Compound  System  Theory  Remark  Result
InGaZnO4 quenched into the amorphous state at 3 K ps⁻¹  Ga atom (bonded to 4 O at 1.83 to 1.86 Å) (the lower in coupling of 2 such), defect-free, melt-quenched sample 7  LAK on r2SCAN geometries  such values missed their lab check; a learned potential made the glass  ⁷¹Ga quadrupolar coupling constant C_Q -14.8 MHz
amorphous 1:3:2 indium-gallium-zinc oxide  Ga atom (bonded to 4 O; 3.73 Å from the defect) at interstitial H (charge -1; as H on metal; nearest metals Zn at 1.7 Å, Zn at 2.1 Å, Ga at 2.5 Å, In at 3.2 Å and Zn at 3.4 Å)  HSE06 on r2SCAN geometries  such values missed their lab check; a learned potential made the glass; usually not the lowest form at this charge  ⁷¹Ga quadrupolar coupling constant C_Q 20.8 MHz
amorphous Ga2O3  Ga atom (bonded to 4 O at 1.81 to 1.94 Å), defect-free, melt-quenched sample 3  DFT-r2SCAN  such values missed their lab check; a learned potential made the glass  ⁷¹Ga quadrupolar coupling constant C_Q 22.3 MHz; asymmetry parameter η of the electric field gradient tensor 0.86
amorphous In-Ga-Zn oxide (In:Ga:Zn = 3:1:2)  Ga atom (bonded to 4 O at 1.81 to 1.88 Å) (the higher in coupling of 2 such), defect-free, quenched sample 7  HSE06 on r2SCAN geometries  such values missed their lab check; a learned potential made the glass  ⁷¹Ga quadrupolar coupling constant C_Q 13.9 MHz